crystal, space group, theory, result
BiAl(PO4)2, C2/m, r²SCAN, second-order elastic constant C44 87.5 GPa; second-order elastic constant C55 67.2 GPa; second-order elastic constant C66 64.9 GPa; second-order elastic constant C15 -35.2 GPa; second-order elastic constant C25 -17.6 GPa; second-order elastic constant C35 2.8 GPa
Mn4GeSiC2, P-6m2, r²SCAN, average Bader charge of Mn 0.86 e; average Bader charge of Ge -0.42 e; average Bader charge of Si -0.33 e; average Bader charge of C -1.34 e
Mn2F7, C2/m, r²SCAN+U, b-axis hole effective mass 1.5 m0; hole effective mass at 9° from the c* axis 1.9 m0
Mg2Ga6Al, Amm2, r²SCAN, ωp 7.01 eV; r.m.s. Fermi speed 9.98 ×10⁵ m/s; λ × ρ0 10.7 ×10⁻¹⁶ Ω m²; lowest plasma frequency ωp 6.48 eV; maximum Drude plasma frequency 7.38 eV; resistivity–mean free path product along the best axis 10.3 ×10⁻¹⁶ Ω m²
C14H11NO2, P-1, r²SCAN+rVV10, "hydrostatic pressure coefficient of the energy gap -98.0 meV/GPa; calculated bandgap volume deformation potential αV 1.30 eV; calculated direct band gap deformation potential ∂Eg,dir/∂ln V 1.42 eV; bulk modulus B 13.3 GPa"
BaGeN2, Cmce, r²SCAN, shear modulus 28.3 GPa; Young's modulus of elasticity 77.3 GPa; negative ratio of transverse to axial strain 0.37; ρ 5.96 g/cm^3; bulk modulus B 93.3 GPa; universal anisotropic index 6.5
Pd2IrTe6, P-31m, r²SCAN+rVV10, "unscreened plasma energy of the conduction electrons 4.46 eV; minimum principal-axis bare plasma energy ħω_p,min 3.90 eV; lowest plasmon energy 18.96 eV; plasmonic figure of merit −ε′/ε″ at 633 nm 0.23; opaque-surface solar absorptance α_sol 37 %; luminous transmittance of a 10 nm thick film 22 %"
MgIn2TiO6, R3, r²SCAN shifted to the HSE06 gap, refractive index perpendicular to the c axis at 589 nm 2.15; refractive index n in the crystallographic c direction at λ = 589 nm 2.07